Simulation summary

| Formula | Symmetry | System | Functional | Remark | Result |
|---|---|---|---|---|---|
| densified a-SiO2 | - | one He atom, TS geometry at one supercell's bottleneck, ringed by 10 Si and 10 O atoms and centred 1.9 Å from the nearest atom of the empty host, with a closest He–O contact of 2.16 Å | r2SCAN+rVV10 | the glass is a bond-switching model | atoms-in-molecules (AIM) charge on helium -0.02 e; maximum displacement d_max of any glass atom 0.26 Å; strain energy E_strain of the host glass 0.14 eV |
| porous OSG low-k dielectric (SiCOH) with Si:CH3 = 3:2 (represented by Si27C18O45H54) | - | one He atom, at rest in the lowest-energy site of one cell, centered 2.72 Å from the nearest atom of the pristine glass, shortest contact He–H 2.75 Å | r2SCAN+rVV10 | the glass is a bond-switching model | atoms-in-molecules (AIM) charge on helium -0.01 e; maximum displacement d_max of any glass atom 0.03 Å; strain energy E_strain of the host glass 0.00 eV |
| Zr2Al2O7 in the amorphous state | - | one He atom, transition-state structure in a ring of 3 Al, 1 Zr and 4 O atoms at the bottleneck of a single cell, with a closest contact of 1.97 Å (He–O), centered 1.66 Å from the nearest atom in the unperturbed amorphous network | r2SCAN+rVV10 | a learned potential made the glass | atoms-in-molecules (AIM) charge on helium -0.06 e; maximum displacement d_max of any glass atom 0.32 Å; strain energy E_strain of the host glass 0.31 eV |
| orthorhombic NiSi | Pnma | He hopping between interstitial positions, on the way He takes a site of Si and pushes that atom out, at the highest saddle for diffusion along [010], He next to 4 Ni and 3 Si, host Si displaced off the lattice sites | r²SCAN | - | partial charge on helium from Bader analysis -0.12 e; He Bader volume 4.3 Å3 |
| AlN in the amorphous state | - | one He atom, TS for passage through one cell's bottleneck, a ring of 4 Al and 4 N, centre 1.82 Å from the closest atom of the undisturbed matrix, closest approach of He to Al 1.96 Å | r2SCAN+rVV10 | a learned potential made the glass | atoms-in-molecules (AIM) charge on helium -0.09 e; maximum displacement d_max of any glass atom 0.21 Å; strain energy E_strain of the host glass 0.41 eV |
| ZrSiO4 in the amorphous state | - | one He atom, transition-state structure in a ring of 2 Zr, 3 Si and 5 O atoms at the bottleneck of a single cell, with a closest contact of 2.18 Å (He–O), centered 1.96 Å from the nearest atom in the unperturbed amorphous network | r2SCAN+rVV10 | a learned potential made the glass | atoms-in-molecules (AIM) charge on helium -0.03 e; maximum displacement d_max of any glass atom 0.25 Å; strain energy E_strain of the host glass 0.15 eV |